DFT results

ScHf5 (space group P-62m) by isotropic Eliashberg theory in r2SCAN -> Tc (iso. Eliashberg, r2SCAN) 0.0 K
Sm3Rh3Al (space group Cmcm) by isotropic Eliashberg theory in r2SCAN -> Tc (iso. Eliashberg, r2SCAN) 0.2 K
NdRhGe3 (space group I4mm) by isotropic Eliashberg theory in r2SCAN -> Tc (iso. Eliashberg, r2SCAN) 0.4 K
Ni3Sn (space group Pmmn) by isotropic Eliashberg theory in r2SCAN -> Tc (iso. Eliashberg, r2SCAN) 0.0 K
monoclinic Nb6C5 by isotropic Eliashberg theory in r2SCAN -> Tc (iso. Eliashberg, r2SCAN) 3.4 K; vs experimental value: Nb6C5 (phase not stated): superconducting temperature 8.3 K (NbC0.83 with ordered carbon vacancies)
Sc2Ni2Sn (space group P4/mbm) by isotropic Eliashberg theory in r2SCAN -> Tc (iso. Eliashberg, r2SCAN) 0.5 K
Hf2AlSi (space group Amm2) by isotropic Eliashberg theory in r2SCAN -> Tc (iso. Eliashberg, r2SCAN) 0.0 K
Ba3Ag2Au3 (space group Cmcm) by isotropic Eliashberg theory in r2SCAN -> Tc (iso. Eliashberg, r2SCAN) 0.0 K